1. polar Pca2₁ phase of ZrO₂ with 3.12 cat.% Nb and N on 1.56% of anion sites, fully relaxed, single Zr₃₁NbO₆₃N SQS: r2SCAN+rVV10 (remark: not checked against measurements) a-axis length 5.270 Å, b-axis length 5.055 Å, lattice constant c 5.082 Å